formula & space group & system & method & remark & result & observed \\
\hline
In2Ga3BN6 & P-6, no. 174 & - & rev-vdW-DF2 & - & formation energy per atom 0.0 eV per atom & - \\
NiFe & R-3m, no. 166 & (10-11) face, 8.5 Å film & DFT-PBEsol & - & surface energy γ 2.6 J/m² & - \\
ordered Sn0.25Si0.25Ge0.5O2 & C2, no. 5 & - & DFT-PBEsol & - & formation energy per atom -1.9 eV per atom & - \\
HfZr2CN2 & Fmm2, no. 42 & - & PET-OMat-S (machine-learned potential) & - & V/N 12 Å3/atom & - \\
Ti3SnSe8 & P-3m1, no. 164 & nanosheet, 2 layers & PBE+D3(BJ) & - & workfunction 5.4 eV & - \\
SbGaSe2Te & R3m & sheet, 3 layers & DFT-PBE & doubtful: it includes the strain energy of another functional's geometry & cleavage energy Ecl 0.0 J/m² & - \\
rock-salt PbSe & - & - & revPBE & - & theoretical Eg 0.4 eV & band gap = 0.27 eV (cubic, 300 K) \\
AgBiS2 & R-3m & (11-20) surface, 8.0 Å film & PBE+D3(BJ) & - & electron affinity 3.8 eV & - \\
HfSi & - & slab model of the (100) surface, about 14 Å thick, with Zr for the outermost Hf & DFT-PBEsol & - & theoretical Eg 0.0 eV & - \\
ordered Ge1.5Si1.5N4 & Imm2, no. 44 & - & DFT-PBE & - & unit-cell parameter a 5.680 angstrom; lattice parameter b 5.705 angstrom; c-axis length 8.053 angstrom & - \\
ordered HfS0.5Se0.5Te & P3m1, no. 156 & Cl atom occupying a S lattice site, 1 in 4 & PBE+D3(BJ) & - & substitutional energy -0.1 eV & - \\
CdI2-type PtSe2 & - & nanosheet, 2 layers & PBE+D3(BJ) & - & E_vac − E_VBM 4.8 eV & - \\